| compound | space group | method | remark | E$_{mix}$ (ref. RhAsP and CoAsP, both P21/c) [meV atom⁻¹] |
|---|---|---|---|---|
| triclinic CoRh$_3$As$_4$P$_4$ | P1 | r2SCAN0 | doubtful: it includes the strain energy of another functional's geometry | 16.17 |